Computed values

At the rev-vdW-DF2 level, the band of the C-H stretch of CH3 bonded to N (the 6th highest in wavenumber of 6 such; one mode per cell) at the reacting site after the step Hf(NMe2)4 → Hf(NMe2)3* + NMe2* on AlN(101̄0) (bare) (0.9 nm² supercell) (remark: the product may have lower forms) shows an avg. bond length (stretching bonds) of 1.148 Å.
According to HSE06-D3(BJ)//r²SCAN+rVV10 with a CCSD(T) cluster correction, the etch step (*C)2(*CF)CF + HF(g) → (*C)2CF2 + *CHF (HF breaking the C-C dimer bond) on F-terminated diamond(100)-(2×1), one F per dimer atom (1.01 nm² supercell) (remark: not checked against measurements) has an adsorption energy E_ads before reaction (negative = exothermic) of -0.06 eV and a reaction energy ΔE_r (product relative to isolated reactants) of 5.81 eV.
According to rev-vdW-DF2, the reaction SiHCl₃* → SiHCl₂* + Cl* on Si-terminated NbSi₂(101̄2) precovered with 9.1 Cl per nm² (1.53 nm² surface supercell) (remark: this method missed its lab check on clean surfaces' barriers; the layer has a lower arrangement that the search missed; the surface itself rearranges; counts from the reactant's rearranged layer; the top may be too high, as its layer is in a higher form than the reactant's; the search may have missed a lower arrangement of the layer; may include a further rebuilding of the surface) has an E_TS − E(gas-phase reactant) of 1.81 eV.
According to r²SCAN+rVV10, the band of the O-H stretch of weakly hydrogen-bonded OH bonded to Si (mixed with the O-H stretch of hydrogen-bonded OH bonded to Hf; one mode per cell) at the reacting site after the step O-HfBr3* + H2O → O-HfBr2(OH)* + HBr (earlier: HfBr4 binds at O-H and loses Br as HBr) on SiO₂(101) (α-cristobalite, 4.9 single silanols/nm²) (1.6 nm² supercell) (remark: such values missed their lab check in r2SCAN+rVV10; the product may have lower forms) has a harmonic wavenumber of 3663 cm^-1 and a harmonic frequency ω of the deuterated analog (D for H) of 2669 cm^-1.